{"compound": "acid hydrolysis of the Al–N bond in the AlN cluster model Al(NH2)2(NH3)-NHAl(NH2)2(NH3) by aqueous H3O⁺", "system": "3 further explicit waters, etchant at 1 mol/L, hydrolysis", "method": "PBE0-D3(BJ)/SMD//B3LYP-D4", "remark": "this method missed its lab check; the change with temperature is unreliable; the metal has fewer neighbors than in many solids, so may react far more easily than its film; the metal may hold too few waters; ωB97M-V's barriers on metals are below measured ones; forms with a further bridge, which can be much lower, were left out", "per-bond log10 TST rate (rate in s⁻¹) for 1 M etchant at T = 80 °C": 5.1, "per-bond log10 TST rate (rate in s⁻¹) for 1 M etchant at T = 160 °C": 6.6}
{"compound": "the aqueous cleavage of the Si-O bond of Si(SiH3)3-OH (a cluster model of silicon) by water (helped by H3PO4)", "system": "3 further explicit waters, etchant at 1 mol/L, direct path with no adduct", "method": "PBE0-D3(BJ)/SMD//B3LYP-D4", "remark": "this method missed its lab check; the change with temperature is unreliable", "per-bond log10 TST rate (rate in s⁻¹) for 1 M etchant at T = 80 °C": -0.3, "per-bond log10 TST rate (rate in s⁻¹) for 1 M etchant at T = 160 °C": 0.2}
{"compound": "the aqueous cleavage of the Si-N bond of Si(CH3)3-NHSiH3 (a cluster model of SiCN) by H2F3⁻", "system": "3 further explicit waters, etchant at 1 mol/L, direct path with no adduct", "method": "LC-ωPBE-D3(BJ)/SMD//B3LYP-D4", "remark": "this method missed its lab check; the change with temperature is unreliable; ωB97M-V's Si-N barriers are far below those from measured etch rates", "per-bond log10 TST rate (rate in s⁻¹) for 1 M etchant at T = 80 °C": 3.3}
{"compound": "aqueous scission of the Si-Si bond in SiHF-Si by water, assisted by NH3, on the edge of a 10-atom silicon cage terminated with H, a cluster model of Si (100)", "system": "3 further explicit waters, etchant at 1 mol/L, associative path", "method": "LC-ωPBE-D3(BJ)/SMD//B3LYP-D4", "remark": "this method missed its lab check; the change with temperature is unreliable", "per-bond log10 TST rate (rate in s⁻¹) for 1 M etchant at T = 80 °C": 4.3}